Calculated properties

[HSE06] MgZrTe2 in P63/mmc, #194: cell volume per atom = 25 Å³ per atom
[PBEsol] CrAlF6 in R-3, #148: longitudinal sound velocity v_l (polycrystalline) = 5.515 km/s, isotropic aggregate V_S = 3.803 km/s, elastic Debye temperature θ_D = 548.7 K
[rev-vdW-DF2] WZrSe3Te in P-3m1: ΔH_f = -0.7 eV per atom
[r²SCAN+D3(BJ)] CS2 in P42/mnm, #136: density = 1.581 g/cc, mean nearest-neighbor separation = 1.547 Å, cell parameter a = 5.247 Å, c-axis length = 5.808 Å, mean first-shell distance ⟨R⟩ for the S site = 1.547 Å [experiment: CS2 (Cmce): density 1.554 g/cm³]